First-principles data

amorphous InGaZnO4 of low density (5.24 g/cm³), Zn atom (bonded to 4 O; 3.80 Å from the defect) at interstitial H (charge -1; as a hydroxyl; nearest metals Ga at 2.5 Å, Ga at 2.7 Å, In at 2.7 Å, Ga at 3.3 Å and Zn at 3.3 Å) by DFT (r2SCAN) (remark: such values missed their lab check; a learned potential made the glass; metals trap two of the electrons, and in HSE06 such forms are almost never as stable as charge +1; includes a lasting rearrangement of the glass) → quadrupole coupling C_Q of ⁶⁷Zn 39.9 MHz, field-gradient asymmetry η 0.42
In-Ga-Zn oxide (amorphous, 2:1:2 metal atomic ratio), Zn atom (bonded to 3 O and 1 H; to 4 O without the defect; 1.87 Å from the defect) at an O vacancy holding one H (charge -1; as H on metal; the missing O was bonded to 1 In, 1 Ga and 1 Zn; nearest metals Ga at 1.9 Å, Zn at 1.9 Å, In at 2.2 Å, In at 3.5 Å and Ga at 3.5 Å) by LAK on r²SCAN geometries (remark: such values missed their lab check; a learned potential made the glass; it may ionize in a larger cell; metals trap two of the electrons, and in HSE06 such forms are almost never as stable as charge +1; the sign means little, as η is near 1) → quadrupole coupling C_Q of ⁶⁷Zn 29.3 MHz
amorphous gallium zinc oxide with an atomic Ga:Zn ratio of 1:5, Zn atom (bonded to 4 O; 3.72 Å from the defect) at an O vacancy holding two H (charge +2; as one H on metal and a hydroxyl; the missing O was bonded to 4 Zn; nearest metals Zn at 2.1 Å, Zn at 2.2 Å, Zn at 2.3 Å, Zn at 2.8 Å and Zn at 3.7 Å) by HSE06 on r²SCAN geometries (remark: such values missed their lab check; a learned potential made the glass) → quadrupole coupling C_Q of ⁶⁷Zn 21.0 MHz
amorphous indium zinc oxide with an atomic In:Zn ratio of 2:1, Zn atom (bonded to 4 O; 3.71 Å from the defect) at an O vacancy holding one H (charge +1; as H on metal; the missing O was bonded to 4 In; nearest metals In at 2.1 Å, In at 2.2 Å, In at 2.6 Å, In at 3.0 Å and In at 3.5 Å) by HSE06 on r²SCAN geometries (remark: such values missed their lab check; a learned potential made the glass) → quadrupole coupling C_Q of ⁶⁷Zn -18.7 MHz
amorphous Ga-Zn oxide (Ga:Zn = 1:1), Zn atom (bonded to 4 O; 3.78 Å from the defect) at an O vacancy holding one H (charge -1; as H on metal; the missing O was bonded to 2 Ga and 2 Zn; nearest metals Ga at 1.3 Å, Zn at 1.8 Å, Zn at 2.1 Å, Zn at 3.2 Å and Zn at 3.4 Å) by HSE06 on r²SCAN geometries (remark: such values missed their lab check; a learned potential made the glass; metals trap two of the electrons, and in HSE06 such forms are almost never as stable as charge +1) → quadrupole coupling C_Q of ⁶⁷Zn 17.3 MHz
In-Ga-Zn oxide (amorphous, 1:3:6 metal atomic ratio), Zn atom (bonded to 4 O; 3.95 Å from the defect) at an O vacancy (charge 0; the missing O was bonded to 2 Ga and 1 Zn; nearest metals Ga at 1.3 Å, Ga at 1.7 Å, Zn at 2.3 Å, Ga at 3.1 Å and Zn at 3.1 Å) by HSE06 on r²SCAN geometries (remark: such values missed their lab check; a learned potential made the glass) → quadrupole coupling C_Q of ⁶⁷Zn 20.9 MHz
In-Ga-Zn oxide (amorphous, 3:1:2 metal atomic ratio), Zn atom (bonded to 4 O at 1.94 to 2.10 Å), melt-quench model no. 4, without defects by r²SCAN with semicore states (remark: such values missed their lab check; a learned potential made the glass) → quadrupole coupling C_Q of ⁶⁷Zn 16.3 MHz
amorphous In-Ga-Zn oxide (In:Ga:Zn = 2:2:1), Zn atom (bonded to 5 O at 1.93 to 2.30 Å), defect-free, quenched sample 8 by LAK on r²SCAN geometries (remark: such values missed their lab check; a learned potential made the glass) → quadrupole coupling C_Q of ⁶⁷Zn -27.2 MHz